formula, space group, system, functional, remark, ΔE_sub [eV]
Ti2Co4Al3, P-3m1, "Si substituting for Al (14-fold site), 1 in 12", MACE-MPA-0 (machine-learned potential), -, 0.04
K3ReH6, Fm-3m, "Rb substituting for K (6-fold site), 1 in 12", BLYP, doubtful: it includes the strain energy of another functional's geometry, 0.25
tetragonal Ti5Ni3, P4/mmm, "manganese substituting for titanium (14-fold site), 1 in every 20 substituted", GGA-PBEsol, -, 0.45
trigonal CaLaAl2Si2, P-3m1, "zirconium substituting for calcium, 1 in every 4 substituted", PET-OMAD-S (machine-learned potential), -, 0.08